## orthorhombic U2Ce2B3C5 (Pmm2, #25)
SevenNet-0 (machine-learned potential) results
remark: doubtful: the cell and its end members may not have kept one structure
energy of mixing ΔE_mix (reference states: U4B3C5 and Ce4B3C5, both in space group Pmm2): 20.43 meV/atom